compound & system & functional & remark & result \\
\hline
a-InGaZnO (In:Ga:Zn = 2:3:1) & hydroxyl's O at interstitial H (charge +1) & HSE06 ΔSCF on r2SCAN geometries & a learned potential made the glass; some sites include a lasting rearrangement of the glass & site-to-site variation (1σ) in the O 1s core-level shift across 8 sites 0.37 eV \\
amorphous indium-zinc oxide (1:1 In:Zn) & O atom (of those within 4 Å) whose 1s level changes most at an O vacancy holding one H (charge +1) & HSE06 ΔSCF on r2SCAN geometries & not checked against measurements; a learned potential made the glass; some sites include a lasting rearrangement of the glass & site-to-site variation (1σ) in the O 1s core-level shift across 12 sites 0.27 eV \\
amorphous In-Ga-Zn oxide (In:Ga:Zn = 4:1:1) & hydroxyl's O at interstitial H (charge -1; with two electrons trapped on metals) & HSE06 ΔSCF on r2SCAN geometries & a learned potential made the glass; some sites may ionize in a larger cell; some sites aren't minima in HSE06; some sites include a lasting rearrangement of the glass; most sites are probably less stable than at charge +1 & site-to-site variation (1σ) in the O 1s core-level shift across 16 sites 0.49 eV \\
amorphous indium-zinc oxide (1:2 In:Zn) & O atom (of those within 4 Å) whose 1s level changes most at an O vacancy holding one H (charge -1; with two electrons trapped on metals) & r2SCAN ΔSCF & not checked against measurements; a learned potential made the glass; most sites may ionize in a larger cell; most sites are probably less stable than at charge +1 & site-to-site variation (1σ) in the O 1s core-level shift across 4 sites 0.62 eV \\